When an O atom (bonded to 2 In and 1 Zn; 3.80 Å from the defect) at an O vacancy holding one H (charge +1; as H on metal; the missing O was bonded to 3 In and 1 Zn; nearest metals Zn at 1.7 Å, In at 2.2 Å, In at 2.5 Å, In at 2.6 Å and In at 3.4 Å) in amorphous indium gallium zinc oxide with an atomic ratio of In:Ga:Zn = 3:1:2 is calculated with HSE06 on r2SCAN geometries (remark: such values missed their lab check; a learned potential made the glass; includes a lasting rearrangement of the glass), the ¹⁷O C_Q is 5.79 MHz.
When an O atom (bonded to 2 In and 2 Zn; 3.18 Å from the defect) at an O vacancy (charge +2; the missing O was bonded to 1 Ga and 3 Zn; nearest metals Zn at 2.1 Å, Zn at 2.1 Å, Ga at 2.1 Å, Zn at 2.3 Å and Ga at 3.1 Å) in amorphous InGaZnO4 is calculated with LAK on r2SCAN geometries (remark: such values missed their lab check; a learned potential made the glass), the ¹⁷O C_Q is -1.16 MHz.
We ran LAK on r2SCAN geometries on an O atom (bonded to 2 In and 1 Zn at 1.90 to 2.16 Å) in amorphous In-Ga-Zn oxide (In:Ga:Zn = 5:1:6) (defect-free, quenched sample 3) (remark: such values missed their lab check; a learned potential made the glass) and found that its ¹⁷O C_Q is 4.15 MHz.
When an O atom (bonded to 2 In and 1 Ga; 2.23 Å from the defect) at interstitial H (charge +1; as a hydroxyl; nearest metals In at 2.5 Å, In at 2.7 Å, In at 2.7 Å, In at 2.9 Å and In at 3.2 Å) in non-crystalline In-Ga oxide of metal composition In:Ga = 3:1 is calculated with LAK on r2SCAN geometries (remark: such values missed their lab check; a learned potential made the glass), the ¹⁷O C_Q is 4.57 MHz.
When an O atom (bonded to 1 In and 2 Ga; 2.53 Å from the defect) at interstitial H (charge +1; as a hydroxyl; nearest metals Zn at 2.4 Å, Ga at 2.4 Å, In at 2.7 Å, Zn at 3.1 Å and In at 3.1 Å) in amorphous indium gallium zinc oxide with an atomic ratio of In:Ga:Zn = 1:3:2 is calculated with HSE06 on r2SCAN geometries (remark: such values missed their lab check; a learned potential made the glass), the ¹⁷O C_Q is 4.77 MHz.
We ran r2SCAN on an O atom (bonded to 3 Ga; 3.35 Å from the defect) at an O vacancy (charge +2; the missing O was bonded to 3 Ga; nearest metals Ga at 2.0 Å, Ga at 2.1 Å, Ga at 2.2 Å, Ga at 2.9 Å and Ga at 3.5 Å) in amorphous indium gallium zinc oxide with an atomic ratio of In:Ga:Zn = 1:4:1 (remark: such values missed their lab check; a learned potential made the glass; includes a lasting rearrangement of the glass) and found that its ¹⁷O C_Q is 3.95 MHz and its quadrupolar asymmetry is 0.40.
We ran r2SCAN on an O atom (bonded to 2 In and 2 Zn; 2.66 Å from the defect) at an O vacancy holding one H (charge +1; as H on metal; the missing O was bonded to 3 In and 1 Zn; nearest metals Zn at 1.9 Å, In at 2.2 Å, In at 2.4 Å, In at 2.6 Å and In at 3.5 Å) in amorphous In-Ga-Zn oxide (In:Ga:Zn = 2:1:1) (remark: such values missed their lab check; a learned potential made the glass) and found that its ¹⁷O C_Q is -1.17 MHz and its quadrupolar asymmetry is 0.51.
We ran r2SCAN on an O atom (bonded to 2 In and 1 Ga; 3.19 Å from the defect) at an O vacancy holding two H (charge +2; as one H on metal and a hydroxyl; the missing O was bonded to 2 In, 1 Ga and 1 Zn; nearest metals In at 1.6 Å, Ga at 2.4 Å, In at 2.5 Å, Zn at 2.8 Å and In at 3.7 Å) in amorphous indium gallium zinc oxide with an atomic ratio of In:Ga:Zn = 4:1:1 (remark: such values missed their lab check; a learned potential made the glass) and found that its ¹⁷O C_Q is 5.03 MHz and its quadrupolar asymmetry is 0.58.
We ran LAK on r2SCAN geometries on an O atom (bonded to 1 In and 3 Zn; to 4 Zn without the defect; 2.77 Å from the defect) at an O vacancy holding one H (charge +1; as H on metal; the missing O was bonded to 1 In and 3 Zn; nearest metals Zn at 1.7 Å, In at 2.1 Å, Zn at 2.2 Å, Zn at 2.5 Å and Zn at 3.1 Å) in non-crystalline In-Zn oxide of metal composition In:Zn = 1:3 (remark: such values missed their lab check; a learned potential made the glass) and found that its ¹⁷O C_Q is 3.94 MHz.
When an O atom (bonded to 4 Zn; 3.55 Å from the defect) at an O vacancy (charge +2; the missing O was bonded to 2 Ga and 1 Zn; nearest metals Zn at 2.6 Å, Ga at 3.0 Å, Zn at 3.1 Å, Ga at 3.1 Å and In at 3.1 Å) in amorphous indium gallium zinc oxide with an atomic ratio of In:Ga:Zn = 1:1:4 is calculated with r2SCAN (remark: such values missed their lab check; a learned potential made the glass; includes a lasting rearrangement of the glass), the ¹⁷O C_Q is -2.17 MHz and the quadrupolar asymmetry is 0.59.
We ran LAK on r2SCAN geometries on an O atom (bonded to 4 In; 3.17 Å from the defect) at an O vacancy (charge 0; the missing O was bonded to 2 In, 1 Ga and 1 Zn; nearest metals In at 1.4 Å, Ga at 1.7 Å, Zn at 2.5 Å, In at 2.5 Å and In at 3.7 Å) in amorphous indium gallium zinc oxide with an atomic ratio of In:Ga:Zn = 3:1:1 (remark: such values missed their lab check; a learned potential made the glass) and found that its ¹⁷O C_Q is 4.84 MHz.
We ran HSE06 on r2SCAN geometries on an O atom (bonded to 3 In and 1 Ga at 1.88 to 2.35 Å) in amorphous indium gallium zinc oxide with an atomic ratio of In:Ga:Zn = 3:2:1 (defect-free, quenched sample 1) (remark: such values missed their lab check; a learned potential made the glass) and found that its ¹⁷O C_Q is 1.75 MHz.
When an O atom (bonded to 1 In and 2 Zn; to 1 In and 3 Zn without the defect; 2.70 Å from the defect) at interstitial H (charge -1; as a hydroxyl; nearest metals Zn at 2.5 Å, Zn at 2.5 Å, Zn at 2.6 Å, Zn at 2.6 Å and In at 2.7 Å) in non-crystalline In-Zn oxide of metal composition In:Zn = 1:2 is calculated with r2SCAN (remark: such values missed their lab check; a learned potential made the glass; it may ionize in a larger cell; metals trap two of the electrons, and in HSE06 such forms are almost never as stable as charge +1), the ¹⁷O C_Q is 3.72 MHz and the quadrupolar asymmetry is 0.41.
We ran r2SCAN on an O atom (bonded to 3 Ga; to 1 In and 2 Ga without the defect; 4.00 Å from the defect) at an O vacancy holding one H (charge +1; as H on metal; the missing O was bonded to 3 In and 1 Ga; nearest metals In at 1.9 Å, In at 2.5 Å, In at 2.6 Å, Ga at 2.7 Å and Zn at 3.0 Å) in amorphous In-Ga-Zn oxide (In:Ga:Zn = 1:2:1) (remark: such values missed their lab check; a learned potential made the glass; includes a lasting rearrangement of the glass) and found that its ¹⁷O C_Q is 5.09 MHz and its quadrupolar asymmetry is 0.61.